With RPBE + harmonic transition-state theory on rescaled rev-vdW-DF2 geometries and vibrations, we obtain for sulfur in-diffusion at W(100) (1.2 S atoms/nm², from its most stable site on the surface to that 2.15 to 4.3 Å deep) (remark: not checked against measurements; the saddle leads to a state with a displaced host atom) a decimal logarithm of the rate constant k in reciprocal seconds at 200 °C of -56.8, a decimal logarithm of the rate constant k in reciprocal seconds at 300 °C of -44.7 and a decimal logarithm of the rate constant k in reciprocal seconds at 400 °C of -36.2. Calculations on inward diffusion of H at the stepped Ru(10-15) surface (the most weakly bound atom of an adsorbed layer of 9.9 H atoms/nm² (10 per cell), with the others left on the surface, from its most stable site on the surface to that up to 2.15 Å deep, no tunneling) with RPBE + harmonic transition-state theory on rescaled rev-vdW-DF2 geometries and vibrations (remark: not checked against measurements) yield a decimal logarithm of the rate constant k in reciprocal seconds at 200 °C of 1.0, a decimal logarithm of the rate constant k in reciprocal seconds at 300 °C of 3.1 and a decimal logarithm of the rate constant k in reciprocal seconds at 400 °C of 4.6. Calculations on inward diffusion of F at the stepped Rh(211) surface (the most weakly bound atom of an adsorbed layer of 5.6 F atoms/nm² (4 per cell), with the others left on the surface, from its most stable site on the surface to that up to 2.15 Å deep) with rev-vdW-DF2 + harmonic transition-state theory (remark: not checked against measurements; the saddle leads to a state with a displaced host atom) yield a decimal logarithm of the rate constant k in reciprocal seconds at 200 °C of -34.3, a decimal logarithm of the rate constant k in reciprocal seconds at 300 °C of -26.1 and a decimal logarithm of the rate constant k in reciprocal seconds at 400 °C of -20.4. Calculations on outdiffusion of hydrogen at the Al3Ti(110) surface with Al termination (the most weakly bound atom of an adsorbed layer of 10.0 H atoms/nm² (7 per cell), with the others left on the surface, from its most stable site up to 2.15 Å deep to that on the surface, no tunneling) with BEEF-vdW + harmonic transition-state theory on rescaled rev-vdW-DF2 geometries and vibrations (remark: not checked against measurements) yield a decimal logarithm of the rate constant k in reciprocal seconds at 200 °C of 11.7, a decimal logarithm of the rate constant k in reciprocal seconds at 300 °C of 12.0 and a decimal logarithm of the rate constant k in reciprocal seconds at 400 °C of 12.2. Calculations on outward diffusion of F at the Cu(100) surface (1.7 F atoms/nm², from its most stable site 2.15 to 4.3 Å deep to that on the surface) with RPBE + harmonic transition-state theory on rescaled rev-vdW-DF2 geometries and vibrations (remark: not checked against measurements; a lower route may have been missed; the saddle leads to a state with a displaced host atom) yield a decimal logarithm of the rate constant k in reciprocal seconds at 200 °C of 12.7, a decimal logarithm of the rate constant k in reciprocal seconds at 300 °C of 12.8 and a decimal logarithm of the rate constant k in reciprocal seconds at 400 °C of 12.8. With r²SCAN+rVV10 + harmonic transition-state theory on rescaled rev-vdW-DF2 geometries and vibrations, we obtain for outdiffusion of carbon at the ZrSi2(021) surface with Si termination (axes c < a < b, 1.6 C atoms/nm², from its most stable site 2.58 to 5.16 Å deep to that up to 2.58 Å deep) (remark: not checked against measurements) a decimal logarithm of the rate constant k in reciprocal seconds at 200 °C of 3.8, a decimal logarithm of the rate constant k in reciprocal seconds at 300 °C of 5.4 and a decimal logarithm of the rate constant k in reciprocal seconds at 400 °C of 6.6. Calculations on nitrogen out-diffusion at the Si-terminated C49-TiSi2(021) surface (axes a < c < b, 1.2 N atoms/nm², from its most stable site 2.37 to 4.73 Å deep to that up to 2.37 Å deep) with rev-vdW-DF2 + harmonic transition-state theory (remark: not checked against measurements; the real surface would probably be partly covered by its own adatoms) yield a decimal logarithm of the rate constant k in reciprocal seconds at 200 °C of 1.8, a decimal logarithm of the rate constant k in reciprocal seconds at 300 °C of 3.8 and a decimal logarithm of the rate constant k in reciprocal seconds at 400 °C of 5.1.